Crystal	Symmetry	System	Method	Remark	Anisotropic hyperfine constant b of ⁹³Nb (A∥ = a + 2b) [MHz]
monoclinic ZrO2	P21/c	C on O's site next to Nb on Zr's site, charge -2, spin 1/2, on the O site with 4 Zr at a mean 2.21 Å, about C1 symmetry, nucleus: Nb with 1 C at 2.02 Å and 6 O at 2.10 to 2.33 Å, part of the defect and with the most spin	r²SCAN on HSE06 geometries	transition-metal guests' couplings missed their lab check; the orbital term is left out, and may be large; in a test radical the isotropic part was over 25% off the all-electron value	-75.4